Computed values

[LAK on r2SCAN geometries] amorphous InGaZnO4 of low density (5.53 g/cm³), H atom (neighbours Zn at 1.68 Å (which has 2 O), Ga at 1.73 Å (3 O); nearest O at 2.58 and 2.59 Å) at an O vacancy holding two H (charge +1; as two H on metals; the missing O was bonded to 1 Ga and 2 Zn; nearest metals Zn at 1.8 Å, Ga at 2.2 Å, Zn at 2.5 Å, Zn at 3.3 Å and Ga at 3.7 Å) (remark: a learned potential made the glass; the structure isn't a minimum in HSE06; this form is never the stable one in HSE06): isotropic hyperfine coupling a_iso(¹H) = 254 MHz, smallest-magnitude principal value of the ¹H hyperfine tensor = 251 MHz, A_mid(¹H) (hyperfine principal value of intermediate magnitude) = 253 MHz, principal ¹H hyperfine coupling constant of greatest magnitude = 257 MHz